When an O atom (in CHO2; bonded to C; accepting an H bond from O) of reacted HCOOH (split into CHO2 (on Si) and H (on O)) on dried amorphous SiO2, with strained, exposed Si and 1.4 free OH per nm² (coverage 0.69 per nm²) is calculated with r²SCAN on r²SCAN+rVV10 geometries (remark: one small patch, and a learned potential made the glass; the surface is metastable, as it has a lower form; other products may be lower), the Bader atomic charge q(O) in the electronic ground state is -1.18 e, the net Bader charge of the core-ionized oxygen atom, core-hole charge included is -0.65 e and the Bader electrons gained by the adsorbate upon core-hole creation (overestimates the charge transfer) is 0.11.
We ran ωB97M-V/SMD//B3LYP-D4 on the first intermediate in the aqueous cleavage of the Ga-O bond of [Ga(OH)3-OSi(OH)3]⁻ (a cluster model of a silicate of Ga) by H2O2 (keeping its O-O bond) (3 further explicit waters, etchant at 1 mol/L, a path on which the metal first binds the new group; at this point: with the bond whole and a new group other than water on the metal) and found that its Wiberg index of the scissile Ga–O bond to the leaving group is 0.61, its IAO-derived charge of the gallium center is 1.34 e and its IAO atomic charge on the departing O atom is -1.03 e.
We ran ωB97M-V//ωB97X-D3(BJ) on gaseous PH2Me (name: methylphosphine) and found that its P 3p AO contribution to the ionized MO (vertical ionization) is 70 %, its P 3s AO contribution to the ionized MO (vertical ionization) is 14 %, its H 1s AO contribution to the ionized MO (vertical ionization) is 9 %, its C 2p AO contribution to the ionized MO (vertical ionization) is 5 % and its hole-orbital RMS radius (vertical ionisation) is 1.5 Å.
When the reaction Ru(dmbd)(CO)3 → Ru(dmbd)(CO)2* + CO* (Ru(dmbd)(CO)3 = tricarbonyl(2,3-dimethylbutadiene)ruthenium) at a full inhibitor layer of butylphosphonic acid (bound by BuPO3H2 → PC4H10O3* + ½ H2; 5.4 per nm²), less one molecule per cell, on bare Cu(111) slab (1.48 nm² cell) is calculated with optB88-vdW//r²SCAN+rVV10 (remark: not checked against measurements; a higher saddle may lie on the way; the inhibitors move aside, over an unknown barrier; the reference layer relaxed to a lower form; the top may be a constrained point on the way into the layer), the apparent barrier (transition state vs. separated reactants) is 1.81 eV.